Computed values

GdYZr₃N₅ (#8) | r2SCAN meta-GGA (remark: the magnetic order is undecided) | net magnetic moment 0.69 μB/atom
BaSrTh₂O₆ (#155) | r2SCAN meta-GGA | calculated band gap 4.16 eV
Cu2GaS2Br (I-4m2) | r²SCAN+rVV10 | shear modulus 26 GPa | Young's modulus 70 GPa
PdNb₂S₅ (#63) | r²SCAN+rVV10 | formation energy -0.95 eV/atom
KCo₂(PO₄)₂ (#148) | r2SCAN meta-GGA | formation energy -2.03 eV/atom
K₂Be₂O₃ (#199) | r2SCAN meta-GGA | calculated band gap 3.27 eV
VSbO₃ (#62) | r²SCAN+U | formation energy -1.84 eV/atom
TlAlSi₂S₆ (#140) | r²SCAN+rVV10 | volume 25.8 Å³/atom
CdNiF₆ (#148) | r²SCAN+rVV10 | density 4.31 g/cm³ | energy above competing phases 67 meV/atom | cohesive energy 3.43 eV/atom
B2 FeCo (#221), double counting: fixed, kelvin: 1200 | PBEsol+DMFT at 1200 K with a fixed double counting, paramagnetic | paramagnet's gap by DMFT 0.0 eV | paramagnet's largest lasting local moment along one axis by DMFT 2.2 μB | largest instantaneous local moment along one axis by DMFT 2.56 μB; vs experiment: FeCo (phase not stated): band gap 0 eV (metallic, no gap)
CsCuH2 (C2/c) | r2SCAN meta-GGA | formation energy -0.21 eV/atom
Cs₂TiS₃ (#63), start: r²SCAN | G0W0@r²SCAN | least direct gap by G0W0 from r2SCAN 2.71 eV | excess of the least direct gap over the band gap by G0W0 from r2SCAN 0.00 eV
perovskite-type EuRh₃B | DFT (PBE) | bulk modulus 162 GPa
TlCl₂ (#121) | r²SCAN+rVV10 | net magnetic moment 0.00 μB/atom
BaIr₂As₂ (#154) | r²SCAN+rVV10 | shear modulus 40 GPa | Young's modulus 109 GPa
PaIrAl (#189) | r2SCAN meta-GGA | net magnetic moment 0.00 μB/atom
SbCl5 (P63/mmc) | r²SCAN, on the structure from r²SCAN+D4 | electronic permittivity in r2SCAN 2.86
MnRhH₂ (#123) | r2SCAN meta-GGA | formation energy -0.21 eV/atom
NbW₉ (#123) | r2SCAN meta-GGA | shear modulus 148 GPa | Young's modulus 382 GPa
InVF3 (Pm-3m), element: V | r²SCAN+U+V (U and V by linear response) | band gap by r2SCAN+U+V 3.23 eV
Cs₂CuSbBr₆ (#225), temperature: 300, carriers: electrons, doping: 19 | r2SCAN meta-GGA | share of polar phonons in the pure crystal's scattering of electrons at 300 K 97 % | rate at which polar phonons scatter electrons in the pure crystal at 300 K 157.4 per ps | electrons' deformation potential 2.4 eV | electronic permittivity, as AMSET was given it 6.5 | static permittivity, as AMSET was given it 23.3
α-SnSe | r2SCAN meta-GGA | density 5.80 g/cm³ | energy above competing phases -94 meV/atom | cohesive energy 3.35 eV/atom; vs experiment: density 6.179 g/cm³ (orthorhombic, 300 K), cohesive energy 619 kJ/mol (heats of formation)
LaPt₂Si (#63), compare: mixture | DFT (PBE) | band gap in PBE 0.00 eV
wurtzite-stannite Li₂CdGeS₄ | HSEsol | net magnetic moment 0.00 μB/atom
Ca₃H₄Te (#123) | r2SCAN meta-GGA | density 3.10 g/cm³ | energy above competing phases 26 meV/atom | cohesive energy 3.19 eV/atom
MgCd₂TeS₂ (#119) | HSE06 hybrid DFT | calculated band gap 1.81 eV
Cr2Re2Mn (I4/mmm) | DFT (PBE) | largest atomic moment 2.44 μB | magnetisation 0.00 T | size of the spin polarisation at Fermi level 0.0 % | lead of parallel spins over the best other order -10 meV per magnetic atom
RbAu₂IBr₆ (#1) | r²SCAN+rVV10 | volume 33.7 Å³/atom
Mg5Sb2Te2 (F-43m) | HSE06 hybrid DFT | calculated least direct gap 0.37 eV
CaBi2I4 (P21/m) | HSE06 hybrid DFT | calculated least direct gap 1.48 eV
CaMnF4 (I41/amd) | r2SCAN meta-GGA | formation energy -3.54 eV/atom
OsBe₂ (#189) | r2SCAN meta-GGA | formation energy -0.33 eV/atom